Relaxed structures from a DFT study of Cu on Si's site in SiC (F-43m); 3C polytype

They can include metastable forms, forms that only their symmetry keeps from distorting, and reference structures, such as a clean host or a free molecule. Many lattices were held, and may come from another functional. Learned potentials proposed many of the starting structures, and made any amorphous part.

A supercell with the defect (108 C, 1 Cu and 107 Si atoms, charge -1), relaxed in HSE06:
216
Lattice="0 13.0701 0 -13.0701 0 0 0 0 13.0701" pbc="T T T"
Si -8.723 0 0
Si -4.346 0 0
Si -10.91 2.16 0.002
Si -6.535 2.176 0
Si 0 4.347 0
Si -8.716 4.354 0
Si -4.355 4.355 -0.001
Si -10.894 6.535 0
Si -6.535 6.535 0
Si -2.176 6.535 0
Si -8.715 8.715 -0.001
Si -4.355 8.715 0.002
Si 0 8.724 0.001
Si -6.535 10.894 0
Si -2.158 10.911 0.014
Cu -0.013 13.059 0
C -7.626 1.088 1.088
C -3.26 1.085 1.093
C -9.801 3.269 1.088
C -5.445 3.266 1.089
C -1.088 3.262 1.092
C -11.982 5.444 1.088
C -7.624 5.446 1.089
C -3.267 5.445 1.089
C -9.804 7.625 1.089
C -5.447 7.623 1.089
C -1.089 7.626 1.089
C -11.985 9.809 1.094
C -7.625 9.803 1.089
C -3.271 9.799 1.091
C -9.808 11.982 1.093
C -5.444 11.981 1.089
C -11.924 1.146 1.191
C -1.147 11.922 1.201
Si -10.898 -0.001 2.193
Si -6.535 0 2.176
Si -8.718 2.175 2.179
Si -4.35 2.174 2.175
Si -0.001 2.172 2.193
Si -10.895 4.352 2.179
Si -6.535 4.355 2.177
Si -2.176 4.351 2.175
Si -8.715 6.535 2.177
Si -4.356 6.534 2.177
Si 0 6.535 2.177
Si -10.896 8.719 2.175
Si -6.536 8.714 2.177
Si -2.176 8.717 2.182
Si -8.719 10.894 2.175
Si -4.353 10.894 2.182
Si -0.007 10.895 2.196
Si -2.174 13.062 2.196
C -9.789 1.087 3.284
C -5.447 1.09 3.267
C -1.095 1.092 3.286
C -11.983 3.281 3.284
C -7.624 3.268 3.266
C -3.268 3.268 3.269
C -9.802 5.446 3.266
C -5.447 5.446 3.266
C -1.091 5.447 3.267
C -11.98 7.623 3.267
C -7.624 7.623 3.266
C -3.269 7.623 3.267
C -9.802 9.802 3.269
C -5.447 9.801 3.267
C -1.088 9.784 3.289
C -11.978 11.975 3.287
C -7.623 11.979 3.267
C -3.285 11.982 3.289
Si -8.708 0 4.361
Si -4.364 -0.001 4.364
Si -0.001 -0.001 4.361
Si -10.891 2.179 4.357
Si -6.535 2.179 4.354
Si -2.18 2.179 4.362
Si -8.713 4.357 4.354
Si -4.357 4.356 4.355
Si 0 4.362 4.361
Si -10.891 6.535 4.355
Si -6.535 6.535 4.355
Si -2.179 6.534 4.355
Si -8.714 8.713 4.355
Si -4.358 8.713 4.355
Si 0 8.706 4.364
Si -10.891 10.89 4.363
Si -6.536 10.891 4.355
Si -2.181 10.889 4.358
C -11.98 1.09 5.449
C -7.619 1.09 5.448
C -9.8 3.271 5.447
C -5.447 3.269 5.445
C -1.092 3.272 5.45
C -7.624 5.446 5.445
C -3.27 5.447 5.445
C -11.98 5.451 5.448
C -9.801 7.623 5.445
C -5.447 7.623 5.446
C -1.091 7.617 5.45
C -7.623 9.8 5.445
C -3.271 9.799 5.448
C -9.798 11.978 5.45
C -5.452 11.98 5.45
C -1.091 11.979 5.449
C -3.273 1.091 5.45
C -11.979 9.797 5.45
Si -10.89 0 6.535
Si -6.535 0 6.535
Si -2.181 0 6.535
Si -8.711 2.18 6.533
Si -4.359 2.18 6.536
Si 0 2.181 6.535
Si -10.89 4.359 6.533
Si -6.535 4.357 6.535
Si -2.18 4.359 6.536
Si -8.713 6.535 6.535
Si -4.357 6.535 6.535
Si 0 6.535 6.535
Si -10.89 8.711 6.537
Si -6.535 8.713 6.535
Si -2.18 8.711 6.534
Si -8.711 10.89 6.536
Si -4.359 10.89 6.534
Si 0 10.889 6.535
C -9.797 1.092 7.619
C -5.451 1.09 7.621
C -1.091 1.091 7.621
C -11.979 3.273 7.619
C -7.623 3.269 7.624
C -3.271 3.271 7.622
C -9.801 5.447 7.624
C -5.447 5.447 7.624
C -1.09 5.452 7.621
C -11.98 7.619 7.621
C -7.623 7.623 7.624
C -3.269 7.623 7.625
C -9.799 9.799 7.622
C -5.447 9.801 7.625
C -1.091 9.798 7.62
C -11.979 11.979 7.621
C -7.618 11.98 7.621
C -3.273 11.979 7.62
Si -8.706 0 8.707
Si -4.362 0 8.708
Si 0 0.001 8.709
Si -10.89 2.18 8.707
Si -6.535 2.179 8.715
Si -2.18 2.181 8.712
Si -8.713 4.357 8.714
Si -4.357 4.357 8.715
Si 0 4.364 8.706
Si -10.891 6.535 8.715
Si -6.535 6.535 8.715
Si -2.179 6.536 8.715
Si -8.713 8.713 8.715
Si -4.356 8.714 8.716
Si 0 8.708 8.708
Si -10.889 10.891 8.712
Si -6.534 10.891 8.715
Si -2.179 10.891 8.709
C -11.975 1.095 9.782
C -7.623 1.091 9.802
C -3.282 1.088 9.785
C -9.802 3.269 9.801
C -5.447 3.269 9.803
C -1.087 3.285 9.782
C -11.98 5.447 9.802
C -7.624 5.446 9.803
C -3.269 5.447 9.803
C -9.801 7.623 9.803
C -5.446 7.624 9.804
C -1.09 7.624 9.804
C -11.982 9.788 9.785
C -7.623 9.801 9.803
C -3.267 9.803 9.802
C -9.785 11.983 9.782
C -5.446 11.98 9.804
C -1.093 11.977 9.785
Si -6.535 0 10.894
Si -2.17 0.006 10.878
Si -8.718 2.176 10.894
Si -4.353 2.176 10.89
Si -0.002 2.176 10.873
Si -10.895 4.352 10.894
Si -6.535 4.356 10.893
Si -2.175 4.353 10.889
Si -8.714 6.535 10.893
Si -4.355 6.536 10.893
Si 0 6.535 10.894
Si -10.894 8.718 10.89
Si -6.534 8.715 10.893
Si -2.174 8.72 10.897
Si -13.065 10.899 10.878
Si -8.717 10.895 10.889
Si -4.349 10.896 10.897
Si -10.895 13.068 10.873
C -1.141 1.151 11.874
C -11.92 11.928 11.875
C -9.807 1.087 11.975
C -5.444 1.088 11.982
C -11.983 3.263 11.975
C -7.624 3.267 11.981
C -3.269 3.27 11.98
C -9.803 5.446 11.981
C -5.447 5.447 11.981
C -1.088 5.444 11.982
C -11.982 7.626 11.982
C -7.623 7.623 11.982
C -3.267 7.625 11.982
C -9.801 9.801 11.98
C -5.444 9.804 11.981
C -1.086 9.811 11.98
C -7.626 11.982 11.982
C -3.259 11.984 11.98
Si -2.159 2.159 13.062
Si -10.911 10.911 13.063
